DFT results

crystal	case	functional	remark	result
anosovite-type Ta3N5	B incorporated on the N sublattice, on the 4c site with 4 Ta neighbours at a mean 2.14 Å	DD-RSH-CAM	a charge may not be stable	transition level above valence band (+5/+4) 1.40 eV; transition level below conduction band (+5/+4) 0.91 eV
interstitial Co in amorphous Al2SiO5	mean over cells' lowest sites	DD-PBE0 on r2SCAN geometries	not checked against measurements; a learned potential made the glass	transition level above valence band (+2/+1) 4.99 eV; transition level above valence band (+1/-1) 5.73 eV